* SrPbF4 in P4/mmm: PBE+D3(BJ) computed energy gap 4.17 eV
* AlBN2 in P3m1, -3.6% biaxial (0001) strain at constant perpendicular cell length: GGA-PBE low-frequency dielectric constant 9.4
* CdBeSeTe in P3m1: GGA-PBEsol formation energy from the elements -0.34 eV/atom
* In2Ga3Sb5 in Imm2, -3.6% strain along [100], no Poisson relaxation: r²SCAN (remark: doubtful: the gap is so narrow that the bands may be crossed or inverted) computed energy gap 0.10 eV [observed: unstrained Ga0.6In0.4Sb (alloy, F-43m): band gap 0.4 eV (polycrystal, 300 K, electrical and optical)]
* Zr6GaSn in P-6m2, -3% biaxial (0001) strain at constant perpendicular cell length: GGA-PBE (remark: doubtful: the average over energy may be far from the value at the Fermi level itself, and can even change the other way) D(E) averaged from about 0.2 eV below to about 0.2 eV above E_F 0.606 states/eV per atom
* HgZnSe2 in P3m1, -1.6% biaxial strain in the (10-10) plane: TPSS average volume per atom 26.3 A^3/atom
* Hf2TiGeO8 in Cm, biaxial ε_∥ = +1%, (001) plane: SevenNet-0 (machine-learned potential) ΔE vs. the undeformed cell 2.232 meV atom⁻¹, direction-averaged in-plane stress σ_ip (positive for tension) 2.650 GPa
* NaAg7O4 in R-3m: r²SCAN formation energy from the elements -0.34 eV/atom
* MnRhAuSn in F-43m, P = 15 GPa: r²SCAN D(E) averaged from about 0.2 eV below to about 0.2 eV above E_F 0.414 states/eV per atom, average v_F 7.385 10⁵ m/s, spin polarization P close to the Fermi level -9.02 %, largest local spin magnetic moment μ_spin 3.951 μ_B
* V3O5F in Pc: PBE+U largest local spin magnetic moment μ_spin 1.880 μ_B
* Sc5In2N7 in C2/m, biaxial ε_∥ = -1.6%, (010) plane: LDA computed direct gap E_g,dir 0.761 eV
* YSc2AlN4 in Cm, biaxial ε_∥ = +1.5%, (100) plane: PET-OMAD-S (machine-learned potential) average volume per atom 11.6 A^3/atom
* YSiGeTaO8 in I-4m2: SevenNet-0 (machine-learned potential) C44 49.72 GPa, Poisson's ratio (Hill) 0.334, longitudinal acoustic velocity (polycrystalline average) 6.840 km/s, v_t (polycrystal) 3.419 km/s, θ_D from elastic constants 501.0 K
* Ti4VC5 in R-3m: GFN1-xTB (tight binding) bulk elastic modulus 264 GPa
* Ta2Nb2WC5 in Imm2: r²SCAN+rVV10 D(E) averaged from about 0.2 eV below to about 0.2 eV above E_F 0.382 states/eV per atom
* CdZn2Se3 in P3m1: GW (G0W0 from PBE) computed direct gap E_g,dir 1.668 eV